DFT results

With r2SCAN+rVV10, we obtain for AgIn (space group Pm-3m) a charge-current spin polarization Pj (majority spin positive) of 0.00 %, a √⟨v_F²⟩ of 13.53 10⁵ m/s, a minimum directional plasma frequency of 9.11 eV, a resistivity × mean free path (ρλ) of 8.3 10⁻¹⁶ Ω m², a ρλ along the best axis of 8.3 10⁻¹⁶ Ω m² and a (ρλ)_max (worst axis) of 8.3 10⁻¹⁶ Ω m².

Calculations on TlNbSe₃ (space group Pnma, No. 62) with r2SCAN+rVV10 yield a volume per atom of 25.6 Å^3/atom.

With G₀W₀@r2SCAN, we obtain for ZrSnSi2Se6 (space group Pc) a hole Fermi-surface complexity factor from one-shot GW of 1.2, a hole mass mh at the G_0W_0 level (min. over directions) of 0.57 m_e, a G0W0 hole effective mass along the heaviest direction of 2.23 m_e, an assured p-type complexity factor calculated with G0W0 of 1.2 and an assured hole density-of-states effective mass (G0W0) of 1.01 m_e.

Calculations on Ge₃Te₂Se (space group Pnma, No. 62) with HSE06 yield a calculated energy band gap of 0.51 eV.